First-principles data

Within PBEsol at r2SCAN's lattice, the S–F complex (S_C–F_i) in 4H-carborundum (4H structure, net charge +1, Cs-symmetric geometry) (remark: further local modes may be missing) is found to have an average distance between the defect F atom and 3 neighboring Si atoms of 1.937 Å.